Simulation summary

The band of the torsion of OH bonded to Si (one mode per cell) at the reacting site after the step O-H* + O-MoOCl3* → (O)2MoOCl2* + HCl (earlier: MoOCl4 binds at O-H and loses Cl as HCl) on amorphous SiO2 with 4.1 OH per nm² (1.5 nm² cell) was studied in GGA-PBEsol (remark: not checked against measurements; one small patch, and a learned potential made the glass; another conformer than in r2SCAN+rVV10; the product may have lower forms; less sure, as it couples to atoms that were held; rough, from few k-points), where its IR intensity per cell summed over both in-plane directions equals 8.1 km/mol.